{"compound": "Al2SeS4", "space_group": "I4/m", "method": "r²SCAN+rVV10", "static relative permittivity": 21.6}